## ferroelectric lithium niobate (R3c), titanium at an interstitial site
HSE06 results
remark: a lower state may be missing; the guest may have taken a host atom's site; this method missed its lab check on levels
emission width at 300 K (hole capture at charge +3): 0.74 eV